Relaxed structures from a DFT study of these cases:
- C on O's site with added H near the interface of amorphous Al2O3 on amorphous InGaZnO4
- C on O's site near the interface of amorphous Al2O3 on amorphous InGaZnO4

They can include metastable forms and reference structures, such as a clean host or a free molecule. Learned potentials proposed many of the starting structures, and made any amorphous part.

A periodic cell (Al52CGa20HIn20O157Zn20, charge -1), relaxed in r2SCAN:
271
Lattice="11 0 0 0 11 0 0 0 25.6374" pbc="T T T"
O 0.287 9.92 0.174
Ga 8.311 3.684 0.285
In 2.586 3.9 0.494
Zn 7.093 0.294 0.714
Zn 3.618 0.538 0.728
O 8.998 5.277 0.992
Ga 5.753 5.381 1.017
In 10.934 6.11 1.046
In 9.422 9.044 1.014
O 5.823 3.19 1.11
C 6.151 7.411 1.054
O 1.294 7.756 1.147
H 5.344 8.184 1.079
O 3.87 5.378 1.218
In 3.363 7.416 1.241
O 9.1 2.652 1.643
O 0.364 0.908 1.716
O 3.031 2.168 1.699
Zn 0.028 2.861 1.711
O 3.316 9.867 1.74
Zn 1.431 9.786 1.812
O 0.93 4.521 2.1
O 5.917 0.353 2.288
O 8.731 10.539 2.403
O 9.678 7.469 2.474
Ga 5.795 2.172 2.567
O 6.469 5.242 2.815
Zn 8.49 5.64 2.845
Ga 10.282 0.264 3.061
In 6.368 7.542 3.244
O 4.178 7.596 3.179
Ga 2.787 2.036 3.519
O 0.364 9.72 3.472
Zn 8.865 2.851 3.56
In 4.093 9.785 3.702
O 1.189 6.706 3.772
O 7.119 2.175 3.881
O 4.563 2.624 3.901
Zn 5 4.735 3.943
Ga 1.317 4.839 3.929
Ga 10.819 7.91 3.879
O 1.31 2.927 4.143
In 7.256 10.967 4.079
O 9.337 4.57 4.275
O 5.993 9.33 4.328
O 2.835 0.412 4.391
O 3.162 4.907 4.439
O 9.989 1.397 4.461
Zn 3.045 6.918 4.589
O 7.62 6.912 4.865
Zn 1.454 10.151 5.094
O 2.837 8.809 5.204
O 8.615 10.104 5.439
Ga 5.649 2.458 5.504
O 6.051 4.295 5.582
O 10.493 8.106 5.648
Zn 0.193 2.989 5.736
O 6.411 0.858 5.903
O 0.895 4.962 5.934
In 8.098 5.062 5.863
In 8.438 8.222 6.343
In 9.683 0.54 6.445
O 4.143 6.409 6.379
In 2.88 4.353 6.546
O 4.142 2.49 6.661
Zn 0.155 6.587 6.676
O 0.686 10.754 6.766
Zn 2.805 1.014 6.987
O 9.77 2.599 7.037
In 3.682 8.276 7.059
O 1.578 2.626 7.184
O 9.232 6.365 7.269
O 4.066 10.393 7.33
Zn 5.564 5.366 7.39
O 1.546 7.737 7.691
O 6.898 8.778 7.703
In 6.307 10.82 7.658
O 7.395 4.409 7.758
Ga 0.704 9.373 8.002
O 8.381 0.426 8.127
O 4.002 4.485 8.338
In 8.087 2.567 8.503
O 6.068 1.865 8.666
Ga 4.393 2.666 8.652
In 0.256 3.06 8.788
O 10.038 9.125 8.761
Zn 8.481 5.553 8.949
O 3.3 1.156 9.133
O 4.12 8.351 9.133
O 5.908 6.141 9.217
Ga 3.834 10.246 9.254
O 1.896 9.797 9.41
O 10.901 1.172 9.616
O 9.437 3.856 9.612
In 6.276 8.16 9.627
Zn 2.149 7.647 9.656
O 5.69 10.382 9.806
In 9.33 10.918 9.99
Zn 1.615 0.575 10.127
O 1.687 3.881 10.051
Ga 4.604 5.243 10.197
O 8.267 7.065 10.219
Ga 9.92 7.922 10.218
O 4.567 3.352 10.514
O 0.42 6.939 10.453
Zn 6.115 1.269 10.573
O 8.066 1.524 10.579
O 3.147 6.385 10.745
Ga 2.878 3.013 11.259
O 9.683 9.386 11.381
In 1.193 5.328 11.619
O 2.199 1.389 11.732
In 9.219 2.855 11.687
O 3.401 9.339 11.806
O 5.414 5.895 11.924
Zn 7.48 6.238 11.927
Ga 4.228 7.47 11.926
O 5.91 8.451 11.963
O 5.245 1.168 12.258
O 10.971 3.663 12.271
O 8.137 4.523 12.394
Zn 5.032 10.281 12.386
O 2.804 4.24 12.6
O 10.12 1.059 12.773
Ga 0.938 1.249 13.043
O 8.326 7.697 13.247
Ga 9.798 8.924 13.162
Ga 2.312 9.097 13.301
Zn 4.389 4.89 13.371
O 0.566 8.271 13.429
O 3.289 7.338 13.486
Ga 5.945 2.023 13.682
O 0.565 5.613 13.661
O 7.794 2.17 13.78
Ga 6.715 8.404 13.759
O 1.56 10.735 13.89
O 5.886 3.832 14.008
Al 7.776 4.038 14.05
Al 0.08 3.98 14.056
O 6.293 10.159 14.066
O 1.004 2.497 14.346
Al 0.674 6.985 14.662
O 9.521 9.916 14.663
In 9.329 1.053 14.783
O 9.462 3.787 14.849
O 7.496 5.552 15.044
O 3.167 9.227 15.081
O 5.761 7.582 15.218
O 4.154 5.682 15.328
Al 3.688 7.497 15.3
O 5.34 1.428 15.37
Al 1.994 10.432 15.613
O 2.018 6.774 15.738
O 10.255 7.235 15.657
Al 6.219 10.911 15.66
O 3.103 3.388 15.831
Al 5.85 5.664 15.812
Al 8.685 6.478 16.029
Al 1.442 2.511 16.082
O 0.703 4.258 16.102
Al 2.495 5.043 16.07
O 7.85 0.311 16.222
Al 9.872 8.967 16.151
O 2.283 0.983 16.301
Al 4.626 2.743 16.4
O 8.209 8.215 16.364
O 0.543 9.648 16.354
O 10.566 1.861 16.484
Al 9.851 3.565 16.665
O 5.772 4.079 16.769
O 5.572 9.735 16.79
Al 6.536 8.189 16.923
O 8.103 2.81 17.247
O 8.96 5.142 17.195
O 4.002 7.657 17.291
O 6.658 6.362 17.372
Al 7.304 4.329 17.616
O 2.793 10.161 17.708
Al 7.928 1.152 17.77
O 2.568 5.207 17.847
O 4.327 1.922 17.921
Al 4.244 9.297 17.855
Al 2.673 1.042 18.132
O 1.58 2.569 18.054
Al 1.056 9.577 18.054
Al 2.773 6.872 18.326
O 10.356 3.505 18.493
O 10.202 9.084 18.471
O 6.516 0.531 18.64
Al 10.922 1.779 18.621
Al 1.189 4.3 18.611
O 1.409 7.944 18.553
O 9.359 0.807 18.74
O 6.771 8.488 18.704
O 0.909 0.188 18.808
O 0.152 5.744 18.865
Al 7.233 6.778 19.145
Al 9.492 5.042 19.195
O 7.495 4.745 19.33
O 8.976 6.834 19.329
Al 10.732 7.43 19.254
Al 5.151 1.517 19.459
O 4.593 9.341 19.643
Al 9.531 10.291 19.622
Al 6.424 9.96 19.783
O 3.353 0.894 19.889
O 3.485 6.753 19.947
O 1.918 4.239 20.323
O 0.494 1.896 20.426
O 6.003 2.811 20.44
O 5.98 6.394 20.358
O 8.044 10.171 20.482
Al 1.055 0.184 20.69
Al 6.189 4.628 20.786
Al 4.878 7.769 20.763
O 2.147 9.727 20.844
O 5.597 0.359 20.861
O 9.81 4.69 20.918
Al 3.814 10.494 20.945
Al 2.985 5.472 21.048
O 0.159 7.463 20.98
O 10.523 10.346 21.033
Al 1.351 2.978 21.45
O 6.248 8.792 21.445
O 4.417 4.599 21.652
Al 6.622 1.663 21.805
Al 0.107 5.751 21.784
Al 1.727 8.146 21.769
O 1.859 6.258 22.149
O 3.672 8.166 22.074
Al 7.646 9.625 22.116
O 8.29 2.341 22.204
O 7.223 4.861 22.289
Al 8.907 4.189 22.371
O 1.081 0.446 22.505
O 2.746 2.435 22.465
O 0.489 3.948 22.61
Al 10.674 10.24 22.832
O 3.923 10.913 22.758
Al 4.172 3.371 22.912
O 9.141 9.084 22.913
O 7.03 0.115 22.974
O 5.645 2.408 23.111
O 9.84 5.916 23.053
Al 2.531 0.846 23.316
O 0.829 8.846 23.253
Al 6.637 5.76 23.718
Al 9.353 7.465 23.671
Al 4.191 7.89 23.729
Al 8.738 1.71 23.82
O 5.067 6.416 23.795
Al 5.406 10.814 23.751
O 10.062 0.553 24.113
O 7.647 7.196 24.056
O 9.357 3.519 24.157
O 5.439 9.11 24.244
Al 0.139 3.914 24.305
O 4.053 3.43 24.669
O 2.865 8.064 24.86
O 2.193 0.545 24.98
Al 5.719 2.617 25.011
Al 1.064 8.415 25.004
O 7.553 1.955 25.145
O 6.748 4.589 25.07
O 1.05 5.147 25.141
Al 6.779 8.325 25.134
O 5.218 0.801 25.211
O 10.297 7.655 25.161
O 0.605 2.58 25.361
Al 0.463 0.752 25.472
O 7.812 9.686 25.54

A periodic cell (Al52CGa20HIn20O157Zn20, charge +3), relaxed in r2SCAN:
271
Lattice="11 0 0 0 11 0 0 0 25.6374" pbc="T T T"
O 0.146 9.936 0.233
Ga 8.256 3.705 0.346
O 7.385 9.312 0.337
In 2.391 3.801 0.397
Zn 6.734 0.141 0.55
Zn 3.546 0.471 0.683
Ga 5.432 5.094 0.946
O 3.608 5.383 0.981
In 3.2 7.417 1.011
In 10.777 6.07 1.1
O 1.167 7.722 1.076
In 9.311 9.008 1.134
O 5.841 3.247 1.234
O 8.758 5.311 1.207
O 3.095 2.178 1.605
O 9.071 2.605 1.599
O 3.334 9.626 1.587
Zn 10.959 2.834 1.705
O 0.436 0.929 1.752
H 6.589 7.358 1.847
Zn 1.438 9.75 1.763
O 5.586 0.307 2.126
O 0.847 4.462 2.162
C 5.86 6.625 2.225
Ga 5.84 2.049 2.596
O 4.686 7.363 2.584
O 9.738 7.448 2.628
O 8.923 10.463 2.6
Ga 10.497 0.232 3.174
Zn 8.545 5.846 3.18
In 4.494 9.872 3.34
Ga 2.963 1.982 3.416
O 6.413 6.06 3.412
Zn 8.862 2.785 3.519
O 0.567 9.678 3.521
O 1.399 6.728 3.61
O 7.225 1.865 3.777
O 4.696 2.674 3.915
Ga 1.454 4.848 3.893
Ga -0.001 7.891 3.948
O 3.078 0.284 4.063
O 6.328 9.32 4.113
Zn 3.258 6.973 4.21
O 1.717 2.951 4.296
O 9.366 4.436 4.293
Zn 5.221 4.728 4.344
In 7.721 10.862 4.362
O 10.112 1.397 4.531
O 3.344 5.082 4.493
O 3.394 8.711 4.929
Zn 1.893 10.031 4.976
In 6.453 7.604 5.149
O 8.28 6.785 5.303
Ga 5.734 2.248 5.542
Zn 0.139 2.845 5.56
O 6.395 3.991 5.661
O 0.912 4.828 5.763
O 10.938 8.002 5.753
O 9.016 10.051 5.795
O 6.577 0.698 5.947
In 8.575 4.786 6.17
O 5.03 6.62 6.217
In 2.806 3.888 6.289
O 4.127 2.173 6.541
O 1.091 10.61 6.669
Zn 0.507 6.403 6.755
In 9.052 8.157 6.815
In 10.018 0.507 6.907
O 9.677 2.678 7.021
In 3.901 8.172 7.013
Zn 2.771 0.797 7.084
O 1.455 2.439 7.114
O 4.197 10.245 7.329
Zn 5.727 5.215 7.524
O 9.72 6.122 7.544
O 1.912 7.567 7.614
O 7.014 8.602 7.561
In 6.457 10.718 7.734
O 3.993 4.383 7.929
O 7.526 4.466 7.946
Ga 0.963 9.178 7.858
O 8.447 0.354 8.363
Ga 4.387 2.635 8.53
O 10.251 8.885 8.502
O 6.056 1.827 8.593
In 8.062 2.53 8.589
In 0.285 3.058 8.76
O 10.948 0.957 9.114
O 3.352 1.073 9.078
O 4.245 8.234 9.121
Zn 8.718 5.479 9.156
O 5.911 6.033 9.342
Ga 3.92 10.125 9.256
O 1.992 9.674 9.358
In 6.359 8.066 9.605
O 9.527 3.748 9.702
Zn 2.285 7.539 9.659
O 5.779 10.303 9.783
Zn 1.619 0.493 9.966
O 1.686 3.893 10.009
Ga 10.04 7.919 10.13
O 8.341 7.097 10.2
In 9.414 0.178 10.357
O 4.525 3.367 10.362
O 0.509 6.9 10.407
Zn 6.043 1.253 10.529
Ga 4.718 5.228 10.452
O 7.942 1.69 10.63
O 3.207 6.331 10.83
Ga 2.872 2.984 11.175
O 9.757 9.352 11.276
O 2.111 1.378 11.563
In 1.206 5.297 11.647
In 9.154 2.973 11.756
O 3.428 9.344 11.77
Zn 7.513 6.372 12.01
Ga 4.25 7.481 11.997
O 5.928 8.431 12.001
O 5.434 5.887 12.098
O 5.216 1.177 12.232
O 10.117 0.978 12.255
O 0 3.603 12.332
O 8.151 4.648 12.447
Zn 5.023 10.285 12.418
O 2.814 4.14 12.582
Ga 0.848 1.278 12.875
Ga 9.799 8.979 13.103
Ga 2.276 9.123 13.242
O 8.321 7.792 13.26
O 0.528 8.296 13.397
Zn 4.339 4.819 13.467
O 3.214 7.381 13.488
O 0.508 5.621 13.64
Ga 5.996 1.982 13.653
O 7.876 2.179 13.711
Ga 6.697 8.453 13.813
O 1.497 10.776 13.762
O 5.898 3.781 13.988
Al 0.005 3.996 14.121
Al 7.72 4.111 14.075
O 6.261 10.212 14.082
O 0.575 2.266 14.388
Al 0.607 7.011 14.633
O 9.504 10.037 14.581
In 9.344 1.137 14.859
O 9.363 3.846 14.902
O 7.41 5.631 15.046
O 3.069 9.28 15.063
O 5.683 7.644 15.238
O 5.327 1.472 15.349
O 4.086 5.714 15.311
Al 3.59 7.546 15.301
Al 1.874 10.494 15.5
O 10.183 7.302 15.62
O 3.01 3.39 15.735
O 1.937 6.792 15.726
Al 6.175 10.957 15.682
Al 5.773 5.762 15.836
O 0.65 4.252 15.965
Al 2.419 5.057 16.04
Al 8.621 6.542 16.021
Al 1.331 2.51 16.072
Al 9.796 9.042 16.092
O 7.813 0.361 16.244
O 2.185 0.999 16.272
Al 4.562 2.792 16.343
O 8.129 8.295 16.314
O 0.459 9.726 16.313
O 10.46 1.912 16.601
Al 9.728 3.614 16.713
O 5.683 4.152 16.75
O 5.497 9.794 16.806
Al 6.469 8.257 16.927
O 8.887 5.213 17.21
O 8.008 2.887 17.276
O 3.904 7.699 17.282
O 6.591 6.428 17.387
Al 7.202 4.412 17.624
Al 7.848 1.222 17.785
O 2.465 5.225 17.82
Al 4.148 9.341 17.84
O 2.716 10.227 17.761
O 4.241 1.987 17.873
O 1.506 2.611 18.039
Al 0.977 9.637 18.016
Al 2.601 1.089 18.103
Al 2.669 6.898 18.308
O 10.119 9.14 18.434
O 10.299 3.581 18.509
O 1.323 8 18.532
O 6.417 0.617 18.644
Al 10.83 1.825 18.613
Al 1.139 4.326 18.67
O 6.685 8.55 18.71
O 0.796 0.22 18.827
O 9.252 0.882 18.785
O 0.114 5.789 18.947
Al 7.164 6.847 19.148
Al 9.421 5.111 19.194
Al 10.655 7.497 19.231
O 7.399 4.821 19.343
O 8.906 6.898 19.301
Al 5.043 1.602 19.426
Al 9.445 10.331 19.587
O 4.514 9.407 19.655
Al 6.332 10.045 19.74
O 3.3 0.974 19.865
O 3.398 6.781 19.935
O 0.407 1.937 20.43
O 5.867 2.924 20.434
O 1.895 4.252 20.362
O 5.902 6.476 20.374
O 7.947 10.203 20.44
Al 0.907 0.212 20.699
Al 4.787 7.838 20.732
Al 6.122 4.728 20.782
O 5.552 0.438 20.889
O 9.669 4.772 20.925
O 2.049 9.775 20.888
Al 3.697 10.572 20.898
O 0.027 7.545 20.975
O 10.383 10.369 21.046
Al 2.899 5.54 21.088
Al 1.237 3.019 21.469
O 6.144 8.847 21.514
Al 6.587 1.78 21.696
Al 10.974 5.822 21.743
O 4.348 4.732 21.82
Al 1.577 8.182 21.767
O 1.714 6.304 22.141
O 3.599 8.108 22.085
Al 7.562 9.71 22.07
O 8.187 2.476 22.21
O 7.083 4.954 22.342
Al 8.812 4.281 22.406
O 0.914 0.475 22.529
O 2.61 2.47 22.521
O 0.319 3.962 22.606
O 3.771 10.966 22.701
Al 10.518 10.286 22.841
Al 4.078 3.346 22.901
O 7.106 0.254 22.977
O 8.971 9.14 22.98
O 5.492 2.247 23.068
O 9.752 5.967 23.061
Al 2.375 0.852 23.312
O 0.614 8.847 23.26
Al 5.332 0.18 23.548
Al 9.298 7.518 23.678
Al 4.078 8.239 23.73
Al 8.526 1.656 23.789
Al 6.525 5.823 23.783
O 7.623 7.17 24.128
O 5.35 9.453 24.145
O 9.906 0.568 24.156
O 9.2 3.587 24.231
Al 10.979 3.921 24.294
O 5.23 6.983 24.426
O 4.035 3.486 24.663
O 2.695 8.224 24.767
Al 6.515 8.333 24.816
O 2.086 0.513 24.984
Al 5.665 2.67 25.031
O 6.516 4.564 25.027
Al 0.868 8.45 25.001
O 5.11 0.894 25.176
O 7.415 1.972 25.175
O 0.856 5.144 25.178
O 10.123 7.682 25.237
O 0.538 2.58 25.335
Al 0.354 0.745 25.487

A periodic cell (Al52CGa20HIn20O157Zn20, charge +1), relaxed in r2SCAN:
271
Lattice="11 0 0 0 11 0 0 0 25.6374" pbc="T T T"
C 5.399 6.827 0.105
Ga 8.336 3.761 0.33
O 7.579 9.447 0.295
O 0.281 9.931 0.26
In 2.584 3.916 0.591
Zn 3.601 0.512 0.706
Zn 7.054 0.273 0.767
O 8.956 5.363 1.065
In 3.527 7.453 1.103
O 1.398 7.718 1.138
In 9.432 9.088 1.103
O 5.941 3.302 1.191
Ga 5.527 5.225 1.237
In 10.954 6.138 1.196
O 9.091 2.677 1.624
O 3.336 9.812 1.625
O 3.129 2.155 1.674
Zn 10.991 2.886 1.681
O 0.417 0.973 1.763
O 3.719 5.178 1.804
Zn 1.471 9.649 1.874
O 0.864 4.479 2.23
O 5.822 0.324 2.348
O 8.774 10.644 2.45
Ga 5.78 2.152 2.583
O 9.642 7.54 2.556
O 6.373 5.65 2.915
Zn 8.41 5.822 2.93
Ga 10.355 0.317 3.107
O 4.335 7.718 3.094
Ga 2.846 2.028 3.473
Zn 8.848 2.903 3.533
O 0.372 9.731 3.503
In 4.268 9.892 3.511
O 1.052 6.733 3.716
O 7.152 2.12 3.826
O 4.588 2.71 3.906
Zn 4.874 4.743 3.958
Ga 1.329 4.889 4.011
Ga 10.721 7.977 4.008
O 2.905 0.371 4.207
O 9.309 4.598 4.245
In 7.367 10.966 4.167
Zn 2.88 7.139 4.265
O 1.622 3.018 4.364
In 6.037 7.357 4.364
O 10.089 1.487 4.495
O 6.022 9.431 4.488
O 3.153 5.235 4.695
Zn 1.585 10.19 5.046
O 7.938 6.955 5.05
O 2.951 8.845 5.133
Ga 5.707 2.481 5.517
O 6.13 4.295 5.517
O 8.767 10.083 5.484
Zn 0.129 2.94 5.675
O 10.658 8.142 5.805
O 0.793 4.898 5.927
O 6.583 0.95 5.968
In 8.255 5.033 5.962
O 5.051 6.859 6.166
In 9.764 0.552 6.513
In 2.759 4.091 6.468
O 4.135 2.382 6.613
In 8.669 8.273 6.639
O 0.814 10.756 6.736
Zn 0.258 6.532 6.767
O 9.725 2.626 7.046
In 3.842 8.303 6.958
Zn 2.747 0.943 7.088
O 1.491 2.525 7.191
O 4.131 10.407 7.324
Zn 5.638 5.395 7.359
O 9.379 6.315 7.417
O 1.729 7.674 7.621
In 6.327 10.843 7.679
O 7.41 4.417 7.777
O 7.019 8.842 7.814
Ga 0.79 9.287 7.884
O 3.994 4.539 8.111
O 8.415 0.413 8.161
In 8.068 2.552 8.509
Ga 4.396 2.71 8.572
O 10.09 9.036 8.605
O 6.057 1.877 8.658
In 0.218 3.052 8.798
Zn 8.485 5.516 9.028
O 3.306 1.172 9.121
O 4.172 8.326 9.067
Ga 3.85 10.223 9.236
O 5.937 6.114 9.255
O 1.925 9.762 9.341
O 10.908 1.126 9.55
O 9.413 3.82 9.647
Zn 2.224 7.613 9.594
In 6.287 8.151 9.652
O 5.661 10.397 9.851
O 1.683 3.886 10
In 9.322 10.936 10.02
Zn 1.614 0.525 10.083
Ga 9.965 7.888 10.113
O 8.293 7.069 10.23
Ga 4.652 5.274 10.257
O 4.538 3.401 10.401
O 0.467 6.916 10.382
Zn 6.082 1.293 10.567
O 8.033 1.522 10.592
O 3.175 6.388 10.751
Ga 2.872 2.988 11.183
O 9.741 9.353 11.287
In 1.203 5.312 11.586
O 2.175 1.377 11.681
In 9.188 2.863 11.691
O 3.388 9.338 11.795
Zn 7.498 6.257 11.94
O 5.416 5.906 11.977
Ga 4.218 7.481 11.951
O 5.894 8.462 11.957
O 5.203 1.212 12.254
O 10.965 3.654 12.254
Zn 5.022 10.31 12.325
O 8.112 4.526 12.395
O 2.817 4.2 12.542
O 10.096 1.054 12.717
Ga 0.915 1.264 12.992
Ga 9.795 8.908 13.076
O 8.305 7.716 13.221
Ga 2.292 9.107 13.282
Zn 4.361 4.863 13.373
O 0.553 8.259 13.396
O 3.253 7.356 13.496
O 0.628 5.583 13.649
Ga 5.923 2.027 13.692
Ga 6.693 8.423 13.742
O 7.776 2.174 13.781
O 1.509 10.736 13.858
O 5.868 3.836 14.035
Al 0.07 3.971 14.037
Al 7.758 4.041 14.049
O 6.256 10.17 14.064
O 0.957 2.463 14.344
Al 0.68 6.972 14.626
O 9.499 9.923 14.563
In 9.324 1.058 14.742
O 9.45 3.811 14.833
O 7.473 5.555 15.043
O 3.09 9.224 15.117
O 5.733 7.593 15.21
O 4.116 5.677 15.32
Al 3.644 7.495 15.302
O 5.328 1.434 15.387
O 10.235 7.231 15.583
Al 1.899 10.435 15.577
Al 6.202 10.918 15.657
O 3.066 3.362 15.825
Al 5.818 5.649 15.788
O 1.982 6.764 15.764
Al 8.683 6.469 15.998
Al 9.834 8.964 16.017
Al 1.403 2.484 16.084
O 0.671 4.237 16.096
Al 2.454 5.017 16.058
O 7.853 0.29 16.206
O 2.231 0.946 16.327
O 8.201 8.214 16.337
Al 4.598 2.744 16.406
O 0.461 9.667 16.376
O 10.522 1.853 16.486
Al 9.846 3.58 16.652
O 5.741 4.084 16.78
O 5.547 9.751 16.814
Al 6.516 8.19 16.878
O 8.099 2.836 17.204
O 8.953 5.163 17.198
O 3.966 7.646 17.295
O 6.629 6.372 17.355
Al 7.29 4.34 17.594
Al 7.96 1.184 17.716
O 2.525 5.175 17.837
Al 4.194 9.282 17.839
O 2.753 10.155 17.816
O 4.282 1.929 17.932
O 1.541 2.551 18.072
Al 0.985 9.578 18.084
Al 2.635 1.032 18.152
Al 2.694 6.849 18.274
O 10.326 3.508 18.507
O 1.359 7.934 18.549
O 6.513 0.621 18.586
Al 1.175 4.28 18.648
O 10.193 9.09 18.594
Al 10.89 1.784 18.663
O 6.779 8.51 18.67
O 9.311 0.817 18.79
O 0.859 0.188 18.864
O 0.148 5.729 18.959
Al 7.222 6.775 19.074
Al 9.474 5.028 19.231
O 7.454 4.737 19.322
O 8.945 6.816 19.348
Al 10.697 7.432 19.288
Al 5.108 1.555 19.468
Al 6.439 10.085 19.563
O 4.647 9.312 19.681
Al 9.489 10.296 19.673
O 3.346 0.906 19.917
O 3.425 6.713 19.903
O 1.945 4.207 20.346
O 5.955 6.425 20.307
O 0.469 1.917 20.47
O 5.949 2.825 20.486
O 7.955 10.073 20.48
Al 4.752 7.712 20.646
Al 0.996 0.19 20.733
O 5.617 0.309 20.82
Al 6.175 4.648 20.784
O 2.123 9.722 20.896
Al 3.791 10.507 20.949
O 9.763 4.689 20.969
O 0.08 7.491 21.022
Al 2.943 5.477 21.071
O 10.429 10.409 21.116
Al 1.337 2.991 21.497
H 6.87 7.595 21.625
O 6.405 8.437 21.744
Al 6.602 1.677 21.834
O 4.411 4.694 21.76
Al 0.054 5.774 21.814
Al 1.629 8.163 21.811
O 1.819 6.302 22.145
O 3.738 8.108 22.055
Al 7.667 9.677 22.17
O 8.241 2.387 22.291
O 7.183 4.974 22.279
Al 8.862 4.232 22.433
O 1.059 0.465 22.531
O 2.732 2.469 22.54
O 0.515 4.015 22.646
O 3.912 10.929 22.751
Al 10.638 10.284 22.904
O 6.975 0.115 22.952
Al 4.156 3.405 22.985
O 9.092 9.125 23.032
O 5.577 2.354 23.13
O 9.798 5.948 23.098
Al 2.514 0.854 23.328
O 0.726 8.861 23.278
Al 4.156 8.016 23.742
Al 6.672 5.706 23.842
Al 9.336 7.488 23.769
Al 5.377 10.922 23.784
Al 8.779 1.773 23.904
O 7.626 7.182 24.135
O 10.061 0.566 24.183
O 9.407 3.533 24.204
O 5.075 6.493 24.185
O 5.422 9.2 24.224
Al 0.182 3.943 24.348
O 4.13 3.581 24.744
O 2.765 8.157 24.721
O 6.87 4.311 24.858
O 2.186 0.525 24.981
Al 5.819 2.69 25.018
Al 1.028 8.428 25.031
O 7.571 1.845 25.204
Al 6.6 8.242 25.18
O 5.217 0.875 25.262
O 1.054 5.161 25.252
O 10.28 7.675 25.254
O 0.657 2.59 25.378
Al 0.491 0.758 25.54
